| compound | system | method | remark | ¹⁷O quadrupole coupling constant (C_Q) [MHz] | electric field gradient asymmetry parameter |
|---|---|---|---|---|---|
| amorphous InGaZnO4 of low density (5.53 g/cm³) | O atom (bonded to 1 In, 1 Ga and 1 Zn at 1.89 to 2.16 Å), defect-free, quenched sample 2 | DFT (r2SCAN) | such values missed their lab check; a learned potential made the glass | 4.19 | 0.67 |